We ran a mean-field microkinetic model on optB88-vdW//rev-vdW-DF2 (worse than guessing on published processes) on thermally activated ALD of Ir on the (211) face of iridium by dosing Ir(EtCp)(1,5-COD) and then H2 (doses: 10 Pa for 2 s then 100 Pa for 10 s, with 5 s purges, cod: 1,5-cyclooctadiene) (remark: this model missed its lab check; every site acts as a step edge in the model; the precursor already loosens a ligand as it lands; the model has no sink for the precursor's carbon, so any that stays limits growth; no growth of Ir, with solid C favoured; that may be false, as this functional puts deposition too far uphill) and found that its net GPC (Ir, 100 °C) is 0.00 atoms/nm², its net GPC (Ir, 200 °C) is 0.00 atoms/nm² and its net GPC (Ir, 300 °C) is 0.012 atoms/nm².